Q: What does r²SCAN give for Fr3NdSb2O6 (space group P-3m1)?
A: The CBM effective mass is 1.70 mₑ.

Q: What does r²SCAN give for Hf3Co2Ir (space group P4/mmm, no. 123)?
A: The orbital-resolved DOS at EF for Hf 5d (eV⁻¹ per Hf atom) is 0.57, the orbital-resolved DOS at EF for Co 3d (eV⁻¹ per Co atom) is 0.18 and the orbital-resolved DOS at EF for Ir 5d (eV⁻¹ per Ir atom) is 0.58.